[r2SCAN meta-GGA] tetragonal Mn2Ni2Zn intermetallic in I4mm: maximum on-site magnetic moment = 3.83 Bohr magnetons, magnetization = 1.71 T, modulus of the electron spin polarization P(EF) = 47 %, ferromagnetic stabilization energy relative to the lowest competing magnetic order = 8 meV per magnetic atom
[r2SCAN+rVV10] Ac2GeBr2 in R-3m: net magnetic moment μ = 0.00 μB per atom